Simulation summary

crystal & space group & method & remark & density [g/cm³] \\
\hline
hexagonal Sc-Ru-In compound Sc$_{6}$RuIn$_{2}$ & P$\bar{6}$2m & r2SCAN meta-GGA & - & 4.90 \\
monoclinic BaAg$_{2}$SiTeSe$_{3}$ & Cm & r2SCAN+rVV10 & - & 5.71 \\
tetragonal Sr-Pt-Sn-Bi compound Sr$_{2}$Pt$_{4}$SnBi$_{3}$ & P$\bar{4}$m2 & r2SCAN+rVV10 & - & 11.4 \\
tetragonal Pt-Au-Zn compound PtAu$_{2}$Zn$_{3}$ & P4/mmm & r2SCAN meta-GGA & - & 14.3 \\
tetragonal tantalum oxyphosphate & P4/n & r2SCAN meta-GGA & - & 5.83 \\
tetragonal LaMoO$_{4}$ (lanthanum molybdenum oxide) & I4$_{1}$/a & r2SCAN+U & elastically unstable & 5.81 \\
monoclinic C$_{6}$H$_{5}$FN$_{2}$O$_{4}$ & Pc & r2SCAN+rVV10 & elastically unstable & 1.62 \\
tetragonal Nd-Ga compound NdGa$_{6}$ & P4/nbm & r2SCAN meta-GGA & - & 6.79 \\
La2IrPt3Sb4 & P-4m2 & r2SCAN meta-GGA & - & 11.2 \\
tetragonal Rh$_{2}$NiSb (rhodium nickel antimonide) & I4/mmm & r2SCAN meta-GGA & - & 11.1 \\
NpAsTe & P21/m & r2SCAN+rVV10 & - & 9.34 \\
monoclinic Bi$_{3}$AsS$_{3}$ & P2$_{1}$/m & r2SCAN+rVV10 & - & 6.99 \\